Simulation summary

| crystal | symmetry | case | theory | remark | result |
|---|---|---|---|---|---|
| ZrN | Fm-3m | Os dopant on a N site (OsN) | r2SCAN | - | Bader charge on Os -2.01 e; μ(Os) 0 μB; defect relaxation volume 17.7 Å³; d_min(Os-Zr) 2.45 Å |
| ZrC | Fm-3m | vacancy-mediated Os diffusion, replacing carbon, with a carbon-site vacancy as its partner | r2SCAN | - | Bader charge of Os in the lowest-energy configuration -1.66 e; m_Os, lowest-energy state 0 μB; relaxation volume Ω_rel of the lowest-energy state 17.2 Å³; shortest Os–Zr interatomic distance in the most stable configuration 2.40 Å; shortest Os–C interatomic distance in the most stable configuration 2.77 Å |
| RhAl | Pm-3m | vacancy-mediated Os diffusion, replacing rhodium, with a rhodium-site vacancy as its partner | r2SCAN | - | Bader charge on Os at the saddle point -2.16 e; magnetic moment of Os at the transition state 0 μB; relaxation volume at the saddle point 2.4 Å³; shortest Os-Al interatomic distance at the saddle point 2.36 Å |
| Ti2CN | I41/amd | Os interstitial defect (Os_i), ordered alloy | r2SCAN | - | Bader charge on Os 0.16 e; μ(Os) 0 μB; defect relaxation volume 26.3 Å³; d_min(Os-N) 1.92 Å; d_min(Os-C) 1.92 Å; d_min(Os-Ti) 2.10 Å |
| NbAl3 | I4/mmm | Os dopant on a Nb site (OsNb) | r2SCAN | - | Bader charge on Os -3.71 e; μ(Os) 0.65 μB; defect relaxation volume -5.8 Å³; d_min(Os-Al) 2.64 Å |
| CuAl2 | I4/mcm | Os dopant on a Cu site (OsCu) | r2SCAN | - | Bader charge on Os -4.73 e; μ(Os) 0 μB; defect relaxation volume 5.1 Å³; d_min(Os-Cu) 2.51 Å; d_min(Os-Al) 2.54 Å |
| RuAl | Pm-3m | vacancy-mediated Os diffusion, replacing aluminum, with an aluminum-site vacancy as its partner | r2SCAN | in the lowest pair an atom of Ru has filled the Al vacancy and left its own site empty | Bader charge of Os in the lowest-energy configuration -0.27 e; m_Os, lowest-energy state 0.02 μB; relaxation volume Ω_rel of the lowest-energy state -0.9 Å³; shortest Os–Ru interatomic distance in the most stable configuration 2.52 Å; shortest Os–Al interatomic distance in the most stable configuration 2.89 Å |
| IrSi | Pnma | interstitial Os | r2SCAN | - | Bader charge on Os -1.47 e; μ(Os) 0 μB; defect relaxation volume 21.2 Å³; d_min(Os-Si) 2.29 Å; d_min(Os-Ir) 2.55 Å |